When Al4In2N5As (P1, No. 1) is calculated with WC (remark: doubtful: it includes the strain energy of another functional's geometry), the alloy formation enthalpy from the P31m parent compounds In6N5As and Al6N5As is 21.27 meV per atom.